Calculated properties

According to GGA-PBE, GeAl2 [P-3m1] has a density of 4.033 g/cc, a nearest-neighbor distance averaged over all atoms of 2.841 Å, a cell parameter a of 2.956 Å, a lattice constant c of 6.886 Å and a mean Ge-site bond distance (CN = 12) of 2.918 Å.
Experiment gives La2NiO4 (I4/mmm) a = 3.855, c = 12.652 Å (K2MgF4 type). Experiment gives La2NiO4 (Fmmm) a density of 7.02 g/cm³ (powder, 298 K, from literature cell parameters, X-ray density). At the GGA-PBEsol level, K2NiF4-type La2NiO4 shows a density of 6.853 g/cc, a nearest-neighbor distance averaged over all atoms of 2.179 Å, a cell parameter a of 3.916 Å, a lattice constant c of 12.66 Å and a mean Ni-site bond distance (CN = 4) of 1.958 Å.